Computed values

Crystal	Symmetry	System	Theory	Remark	Result
adsorbed Hf(HBr)(NH$_{2}$)Br$_{2}$ on Hf/N-terminated HfN(100)	-	-	r2SCAN+rVV10//rev-vdW-DF2	the same calculation in rev-vdW-DF2 missed its lab check; a structure isn't fully relaxed; a bond is so stretched that an adsorbate may be little more than its pieces; some starts fell apart, so it may be short-lived	formation energy (against Hf(s), HBr(g), NH3(g) and H2(g)) -7.72 eV
glassy HfF$_{4}$	-	ligand transfer F* + SnCl4 → Cl* + SnFCl3, which hands Cl to a top Hf atom (originally bonded to 6 F), periodic surface cell, 1.39 nm² in area	transition-state theory on ωB97M-V//r2SCAN+rVV10	r2SCAN+rVV10 missed its lab check on barriers; a higher saddle may lie on the way; a lower path may exist; one site of one small amorphous model; the products lie above the transition state	log10 of the rate of crossing the barrier in s⁻¹ (from the gas at 1 Torr, per free site, 250 °C) 3.9; log10 of the rate of crossing the barrier in s⁻¹ (from the gas at 1 Torr, per free site, 350 °C) 3.3; log10 of the rate constant of crossing the barrier in s⁻¹ (from the adsorbed state, 150 °C) 8.0; log10 of the rate constant of crossing the barrier in s⁻¹ (from the adsorbed state, 250 °C) 8.8; log10 of the rate constant of crossing the barrier in s⁻¹ (from the adsorbed state, 350 °C) 9.4
GeS$_{2}$ glass	-	reaction S-S + H2O → S-OH + H-S of one molecule with one S-S bond, typical homopolar bond of 2.05 Å, target S with 1 S and 1 Ge neighbours, departing S with 1 S and 1 Ge neighbours, making 101° with the bond	r2SCAN on r2SCAN+rVV10 geometries	the same calculation in r2SCAN+rVV10 missed its lab check on reaction energies; a learned potential made the glass	reaction energy (from the free gas and the empty glass, negative if favourable) 0.88 eV
amorphous phase of In-Ga-Zn-O with 1:2:1 cation stoichiometry	-	In atom (bonded to 5 O; to 6 O without the defect; 2.20 Å from the defect) at an O vacancy holding two H (charge +2; as one H on metal and a hydroxyl; the missing O was bonded to 2 In, 1 Ga and 1 Zn; nearest metals Zn at 2.0 Å, In at 2.2 Å, In at 2.3 Å, Ga at 2.5 Å and In at 3.4 Å)	HSE06 on r2SCAN geometries	such values missed their lab check, which had only other elements; a learned potential made the glass	quadrupole coupling C_Q of ¹¹⁵In 233 MHz
wurtzite Zn$_{0.67}$Mg$_{0.33}$O with 4.17% of the anions replaced by Se	-	zero pressure, single Zn$_{32}$Mg$_{16}$O$_{46}$Se$_{2}$ SQS realization, lowest switching path found with all atoms free to move independently, 48 f.u.	DFT-LDA	not checked against measurements	switching barrier 56.5 meV per formula unit
the reaction Co(Me-amd)* + H* → Co* + HMe-amd* on Co/Si-terminated CoSi2(110)	-	HMe-amd: N,N'-dimethylacetamidine, Me-amd: N,N'-dimethylacetamidinate	rev-vdW-DF2	-	Co-N distance in the transition state (breaking bond) 2.05 Å; N-H distance in the transition state (forming bond) 1.38 Å; magnitude of the transition state's imaginary frequency (rigid slab) 1088 cm-1; net Bader charge on the adsorbate in the transition state -0.39 e; zero-point correction to the forward barrier -0.07 eV
fluorinated ($\bar{1}$11) facet of m-HfO$_{2}$ (θ_F = 18.3 nm⁻²)	-	surface F atom (bonded to Hf; 0.5 Å below the adsorbate-free surface's top heavy atom) beside intact adsorbed EtCOOH, adsorption density 0.76 nm⁻²	HSE06 ΔSCF on r2SCAN+rVV10 geometries	its lab check passed, but had no case like this; the surface is metastable, as it has a lower form; a bond of the surface opens	core-level F 1s binding energy (from the vacuum level of the adsorbate-free surface, calibrated to one measured line) 691.17 eV
AlN(10$\bar{1}$0) (clean surface)	-	C atom (bonded to O and Mo; C-O 1.14 Å, C-Mo 2.06 Å; one of 2 alike) of intact adsorbed Mo(CO)6, adsorption density 1.08 nm⁻²	PBEsol ΔSCF on r2SCAN+rVV10 geometries	not checked against measurements; a bond of the surface opens	core-level C 1s binding-energy shift (relative to C bonded to O and Mo in gaseous hexacarbonylmolybdenum) -2.70 eV
GaAs (gallium(III) arsenide)	#216	ordered N-for-As substitution (1 per 8 As sites), charge-neutral Ga$_{8}$As$_{7}$N cell with F$\bar{4}$3m symmetry, under [111] uniaxial tensile stress, remaining stresses zero	DFT (PBEsol)	not checked against measurements; the structure may change to another form before the highest stress; earlier instabilities weren't tested	engineering tensile strain at the peak stress 19.5 %; change in the ideal tensile strength from the pure host's -19.4 %
tetragonal PbTiO$_{3}$(001) thin film (space group P4mm) with iridium (001) top and bottom electrodes shorted together	-	16 cation planes thick, ending in TiO2 below and PbO above, fcc Ir strained to fit the film, abrupt single-domain model, polarized toward the top interface, at the interface that the polarization points away from	r2SCAN+rVV10	not checked against measurements	distance from the film's outermost cations to the electrode's first plane 2.34 Å; buckling of the electrode's first plane 0.00 Å; Bader charge of the nearer half of the electrode 2.16 e/nm²; mean Bader charge of the film's outermost O -1.10 e; greatest height of the film's O beyond its outermost cations 0.32 Å
MgO (magnesia)	-	complex formed by B on the Mg site and Sc on the Mg site, charge -1, spin 1/2, about Cs symmetry, nucleus: Mg with 6 O at 2.01 to 2.40 Å and 1 B at 2.33 Å, 2.33 Å from the atom with the most spin, mean of 2 alike	HSE06 hybrid DFT	-	quadrupole coupling eQVzz/h of ²⁵Mg -2.58 MHz; field-gradient asymmetry η 0.67; net spin on the atom (in its Voronoi cell) 0.021 electrons; net s spin on the atom (in its PAW sphere) 0.002 electrons; net p spin on the atom (in its PAW sphere) 0.003 electrons; net d spin on the atom (in its PAW sphere) 0.002 electrons
the gas-phase dissociative electron attachment e⁻ + MnCp(CO)2(PF3) → MnCp(CO)2 + PF3⁻	-	-	PBE0-D3(BJ)//ωB97X-D3(BJ)	not checked against measurements; the double hybrid and the other functionals disagree; a ground state's spin is unsure	thermochemical threshold energy at 0 K 2.14 eV